First-principles data

formula  space group  theory  remark  formation energy referenced to the Fm$\bar{3}$m phases of PtS and PtSe [meV atom⁻¹]
ordered PtSe$_{0.25}$S$_{0.75}$  Pm$\bar{3}$m, cubic  WC  doubtful: it includes the strain energy of another functional's geometry  28.19